a layer of adsorbed CH<sub>3</sub>CH(CH<sub>3</sub>)O on the Al-terminated γ-TiAl(110) slab (1.37 nm² cell) was studied in rev-vdW-DF2 (remark: not checked against measurements; the surface itself rearranges; may be far too high, as forms that rebuild the surface were set aside), where its mean formation energy per adsorbate (7.3 per nm², against CH4(g), H2O(g) and H2(g)) equals 1.69 eV.
Cl/RuAl(100) adlayer system with atomic Cl on the Al termination (1.07 nm² cell) was studied in rev-vdW-DF2 (remark: not checked against measurements), where its mean formation energy per adsorbate (11.2 per nm², against Cl2(g)) equals -1.96 eV.
Within RPBE//rev-vdW-DF2, CHC/Ir(111) (1.03 nm² cell) (remark: the surface itself rearranges; at best metastable in rev-vdW-DF2; a forced packing, past saturation) is found to have a mean formation energy per adsorbate (9.7 per nm², against CH4(g) and H2(g)) of 4.40 eV.
Within r²SCAN+rVV10//rev-vdW-DF2, an adlayer of CH2CHCH2 on Ru(0001) (1.02 nm² cell) is found to have a mean formation energy per adsorbate (1.0 per nm², against CH4(g) and H2(g)) of 1.67 eV, a mean formation energy per adsorbate (2.0 per nm², against CH4(g) and H2(g)) of 1.79 eV, a mean formation energy per adsorbate (2.9 per nm², against CH4(g) and H2(g)) of 1.86 eV, a mean formation energy per adsorbate (3.9 per nm², against CH4(g) and H2(g)) of 1.90 eV, a mean formation energy per adsorbate (4.9 per nm², against CH4(g) and H2(g)) of 2.34 eV and a mean formation energy per adsorbate (5.9 per nm², against CH4(g) and H2(g)) of 2.74 eV.